Computed values

Q: What does DFT-HSE06 give for RuNiSn4 (R-3m) (remark: without LO-TO splitting)?
A: The highest phonon wavenumber at q = 0 (without LO–TO splitting) is 186 cm^-1.

Task: estimate the DFT-PBEsol result for MgHgPb2As3P (P1) (remark: without LO-TO splitting).
Answer: highest phonon wavenumber at q = 0 (without LO–TO splitting) 334 cm^-1

Q: What does rVV10 give for ZrTe (P4/nmm) (+2.4% biaxial strain in the (001) plane, other dimensions held) (remark: without LO-TO splitting)?
A: The highest phonon wavenumber at q = 0 (without LO–TO splitting) is 184 cm^-1.

Q: What does DFT-PBEsol give for Sc2Au2CdCu (I4/mmm) (remark: without LO-TO splitting)?
A: The highest phonon wavenumber at q = 0 (without LO–TO splitting) is 262 cm^-1.

Task: estimate the DFT-PBEsol result for Cs2NaHgF6 (Fm-3m) (under 4 GPa pressure) (remark: without LO-TO splitting).
Answer: highest phonon wavenumber at q = 0 (without LO–TO splitting) 460 cm^-1

Task: estimate the SOGGA result for CaMgScIn (F-43m) (remark: without LO-TO splitting).
Answer: highest phonon wavenumber at q = 0 (without LO–TO splitting) 234 cm^-1

Q: What does PET-OMat-S (machine-learned potential) give for RbAgSnCl6 (P312) (remark: without LO-TO splitting)?
A: The highest phonon wavenumber at q = 0 (without LO–TO splitting) is 274 cm^-1.

Task: estimate the Stillinger-Weber (force field) result for Cd4SSe3 (Pm) (+0.8% biaxial strain in the (001) plane) (remark: without LO-TO splitting).
Answer: highest phonon wavenumber at q = 0 (without LO–TO splitting) 352 cm^-1

Task: estimate the PET-OMat-S (machine-learned potential) result for Rh3Ir (Pm-3m) (remark: without LO-TO splitting).
Answer: highest phonon wavenumber at q = 0 (without LO–TO splitting) 214 cm^-1

Task: estimate the DFT-PBEsol result for Tl2MgSiS4 (I-42m) (constrained to the K2MgSiS4 lattice) (remark: without LO-TO splitting).
Answer: highest phonon wavenumber at q = 0 (without LO–TO splitting) 499 cm^-1

Q: What does DFT (LDA) give for GeH3Cl (Cmc21) (remark: without LO-TO splitting)?
A: The highest phonon wavenumber at q = 0 (without LO–TO splitting) is 2132 cm^-1.

Q: What does MACE-MPA-0 (machine-learned potential) give for Y5AlSb6 (R3) (remark: without LO-TO splitting)?
A: The highest phonon wavenumber at q = 0 (without LO–TO splitting) is 227 cm^-1.

Task: estimate the PET-OMAD-S (machine-learned potential) result for Al5NP3As (Imm2) (remark: without LO-TO splitting).
Answer: highest phonon wavenumber at q = 0 (without LO–TO splitting) 514 cm^-1

Task: estimate the SevenNet-0 (machine-learned potential) result for Mg2La2Ag3AuGa2 (C2) (remark: without LO-TO splitting).
Answer: highest phonon wavenumber at q = 0 (without LO–TO splitting) 212 cm^-1

Task: estimate the MACE-MPA-0 (machine-learned potential) result for A15 V3Si ([111] axis strained uniaxially by +0.8%) (remark: without LO-TO splitting).
Answer: highest phonon wavenumber at q = 0 (without LO–TO splitting) 304 cm^-1

Q: What does MACE-MPA-0+D3(BJ) (machine-learned potential) give for YGaAl2N4 (Pmm2) (+3.6% uniaxial strain along [010]) (remark: without LO-TO splitting)?
A: The highest phonon wavenumber at q = 0 (without LO–TO splitting) is 687 cm^-1.

Q: What does DFT-PBEsol give for KHSe (R3m) (remark: without LO-TO splitting)?
A: The highest phonon wavenumber at q = 0 (without LO–TO splitting) is 2264 cm^-1.

Q: What does DFT-r2SCAN give for HfTi2N2 (Immm) (at 7.5 GPa) (remark: without LO-TO splitting)?
A: The highest phonon wavenumber at q = 0 (without LO–TO splitting) is 638 cm^-1.

Q: What does PET-OMat-S (machine-learned potential) give for Ba2RuH6 (Fm-3m) (remark: without LO-TO splitting)?
A: The highest phonon wavenumber at q = 0 (without LO–TO splitting) is 1708 cm^-1.

Q: What does PET-OMat-S (machine-learned potential) give for Y3Au2In (P4/mmm) (+2% biaxial strain in the (100) plane) (remark: without LO-TO splitting)?
A: The highest phonon wavenumber at q = 0 (without LO–TO splitting) is 146 cm^-1.

Q: What does PBEsol+D3(BJ) give for Cd2HgSSe2 (P3m1) (remark: without LO-TO splitting)?
A: The highest phonon wavenumber at q = 0 (without LO–TO splitting) is 275 cm^-1.

Q: What does SevenNet-0 (machine-learned potential) give for Ti2PtAl3 (P3m1) (remark: without LO-TO splitting)?
A: The highest phonon wavenumber at q = 0 (without LO–TO splitting) is 380 cm^-1.

Q: What does DFT-PBEsol give for Sc2Al2BiSb (I4mm) (remark: without LO-TO splitting)?
A: The highest phonon wavenumber at q = 0 (without LO–TO splitting) is 310 cm^-1.

Q: What does HSE06+D3 give for Al2Te5 (Cmc21) (+2% biaxial strain in the (001) plane) (remark: without LO-TO splitting)?
A: The highest phonon wavenumber at q = 0 (without LO–TO splitting) is 390 cm^-1.